Calculated properties

crystal; symmetry; theory; volume per atom [A^3/atom]
MgBa2O3; Immm; SevenNet-0 (machine-learned potential); 18